First-principles data

1. tetragonal silver aluminum tin selenide (AgAlSnSe4) (I-4, no. 82): HSEsol calculated energy band gap 2.07 eV; vs observed: AgAlSnSe4 (tetragonal): band gap = 1.85 eV